Q: What does HSE06 give for As substituting for Se (next to 3 Cr and 1 Mn) in AgCr4MnSe8 (space group I-4m2) (1 in 16)?
A: The total spin magnetic moment of the cell is 31.02 Bohr magnetons and the highest spin moment of any atom is 4.407 Bohr magnetons.

Task: estimate the LAK result for Y3AlInN5 (space group Imm2) (remark: doubtful: it includes the strain energy of another functional's geometry).
Answer: Y3In2N5–Y3Al2N5 mixing energy (Immm endmembers as reference) 4.796 meV per atom

Q: What does HSE12 give for a 2D form of ScSeCl?
A: The ionization energy is 6.8 eV.

Q: What does PBEsol give for the point defect Va_Se× in Cd2Zn2S3Se (space group Amm2) (32-atom cell, from the pure elements)?
A: The E_form is 2.5 eV.

Q: What does r2SCAN give for Ta4NbMo2C7 (space group Cm)?
A: The a-axis lattice constant is 10.43 angstrom, the unit cell dimension b is 3.134 angstrom and the c is 9.416 angstrom.

Q: What does vdW-DF3-opt2 give for the (100) surface of RuRh3 (space group I4/mmm) (9.4 Å film)?
A: The WF is 5.3 eV.

Q: What does PBEsol give for the (101) surface of Tl2SeCl2Br4 (space group I4/m) (11.6 Å film)?
A: The specific surface energy is 0.0 J/m2.

Task: estimate the PBEsol0 result for Be substituting for Cu (site 1 of 2) in Cu3Nb2O8 (space group P-1) (1 in 6) (remark: not the ground state).
Answer: calculated energy separation between the highest filled and lowest empty states 3.484 eV, total spin magnetic moment of the cell 5 Bohr magnetons and highest spin moment of any atom 0.750 Bohr magnetons

Q: What does PBEsol+DMFT give for Hf2CrMn3 (space group R-3m)?
A: The largest persistent d-electron local moment in the paramagnet is 1.154 Bohr magnetons and the max. instantaneous d moment is 2.389 Bohr magnetons.

Q: What does r2SCAN give for SrHg3 (space group P63/mmc)?
A: The mean density of states in a window of roughly ±0.4 eV centred on EF is 0.523 states/eV per atom.

Q: What does HSE06 give for the point defect Sb_S (site 1 of 3) in MgZn5S3Te3 (space group P3m1) (1 in 9)?
A: The substitution energy E_sub is 2.7 eV.

Q: What does LDA give for V substituting for Cr in CrOF3 (space group P41) (1 in 8)?
A: The total spin magnetic moment of the cell is 5.009 Bohr magnetons and the highest spin moment of any atom is 1.133 Bohr magnetons.

Task: estimate the optB88-vdW result for the (0001) surface of Nb2W5 (space group R-3m) (12.9 Å film).
Answer: WF 4.4 eV

Task: estimate the GFN1-xTB (tight binding) result for In5AsP3Sb (space group P1).
Answer: bulk elastic modulus 60 GPa

Q: What does PBEsol give for the point defect Va_Pd× (8-fold site) in Sr2Pd3InSn4 (space group P-4m2) (30-atom cell)?
A: The mean density of states in a window of roughly ±0.4 eV centred on EF is 0.435 states/eV per atom.

Task: estimate the r2SCAN result for the point defect Zr_U in C15 UIr2 (1 in 8).
Answer: mean density of states in a window of roughly ±0.4 eV centred on EF 1.156 states/eV per atom, near-EF spin polarization 29.34 % and highest spin moment of any atom 1.973 Bohr magnetons

Q: What does r2SCAN+rVV10 give for the (001) surface of rocksalt YSb (18.4 Å film)?
A: The specific surface energy is 0.7 J/m2.

Q: What does HSE06 give for the (110) surface of HfPdCu (space group P4/mmm) (7.1 Å film)?
A: The calculated energy gap is 0.0 eV.

Q: What does r2SCAN give for the (110) surface of HgGeSb2 (space group I-42d) (9.0 Å film)?
A: The ionization energy is 4.6 eV.

Q: What does TM give for a 2D form of TaSn3S2Se6 (space group P2/m) (1 layer)?
A: The mean density of states in a window of roughly ±0.2 eV centred on EF is 0.150 states/eV per atom.

Task: estimate the MS-B86bl result for a neutral P-on-Sb antisite in InAlPSb (space group P3m1) (36-atom cell).
Answer: mean density of states in a window of roughly ±0.4 eV centred on EF 0.054 states/eV per atom

Q: What does PBEsol give for the (100) surface of Sr2Pd2Ga (space group Fdd2) (7.6 Å film)?
A: The calculated energy gap is 0.0 eV.

Task: estimate the PET-OMat-S (machine-learned potential) result for Hf8Si (space group I4/mmm).
Answer: volume per atom 21 Å³ per atom

Q: What does r2SCAN give for a neutral Cl vacancy in a sheet of CoCl3 (32-atom cell)?
A: The vertical height h between the lowest and highest atoms is 2.996 angstrom, the mean radial shift ⟨Δr⟩ of the defect's first neighbours (negative if inward) is 0.138 angstrom and the maximum change in position of a host atom is 0.383 angstrom.

Task: estimate the HSE12s+SOC result for α-Rb2Te (space group Pnma).
Answer: calculated energy gap 2.3 eV
As measured, Rb2Te (phase not stated) has a band gap of 3.3 eV.

Q: What does PBEsol give for the point defect H_O in ilmenite MgTiO3 (1 in 24)?
A: The substitution energy E_sub is 5.1 eV.

Q: What does optB88-vdW give for the (110) surface of HfNbMn2 (space group Fm-3m) (6.5 Å film) (remark: doubtful: it includes the strain energy of another functional's geometry)?
A: The specific surface energy is 2.6 J/m2.

Task: estimate the r2SCAN result for Y2TeS (space group P63/mmc).
Answer: formation enthalpy -2.0 eV per atom

Task: estimate the PBEsol result for a neutral Ag vacancy in Sc2IrAg (space group Fm-3m) (32-atom cell, from the pure elements).
Answer: E_form 0.5 eV

Task: estimate the HSE06 result for SrPbCuO3 (space group C2/c) (remark: doubtful: it includes the strain energy of another functional's geometry).
Answer: formation enthalpy -1.4 eV per atom

Task: estimate the r2SCAN-L result for W2V2S5Te3 (space group Pm).
Answer: mean density of states in a window of roughly ±0.4 eV centred on EF 0.535 states/eV per atom

Q: What does LDA give for the (100) surface of Al6PAs5 (space group C2) (17.9 Å film)?
A: The CBM depth below vacuum is 4.6 eV.